DFT results

| crystal | space group | functional | remark | result |
|---|---|---|---|---|
| InGaAl2As2Sb2 | Fmm2 | DFT-PBEsol | doubtful: the gap is so narrow that the bands may be inverted | orientationally averaged effective hole mass (harmonic average) 0.080 m_e |
| ordered In0.4Al0.6As0.6P0.4 | Imm2 | DFT-PBEsol | - | orientationally averaged effective hole mass (harmonic average) 0.367 m_e; formation energy referenced to the Imm2 phases of In2Al3P5 and In2Al3As5 2.722 meV/atom |
| YInGa2Al2N6 | Cm | optB88-vdW | - | orientationally averaged effective hole mass (harmonic average) 1.299 m_e |
| ordered Cs0.5K0.5MgF3 | Fm-3m | mBJ | - | orientationally averaged effective hole mass (harmonic average) 1.520 m_e |